Compound & System & Method & Remark & Result \\
\hline
OOH(ads) on Ir(111) with an initial acetylacetonate coverage of 3.1 per nm² & 1.61 nm² cell, acac: acetylacetonate & optB88-vdW//rev-vdW-DF2 & the same calculation in rev-vdW-DF2 missed its lab check on clean surfaces; the layer rearranges into a lower form than its reference; an adsorbed state may be short-lived; the layer has a lower arrangement that the search missed; the search may have missed a lower arrangement of the layer & ΔEf [H₂O(g)/H₂(g) reference] 3.36 eV \\
CH₃CHI on Ru(0001) with 1.9 preadsorbed MeCp ligands per nm² & slab area 1.59 × 10⁻¹⁴ cm² per cell & rev-vdW-DF2 & this method missed its lab check on clean surfaces; an adsorbed state may be short-lived & E_f [CH₄(g)/HI(g)/H₂(g) reference] 2.03 eV \\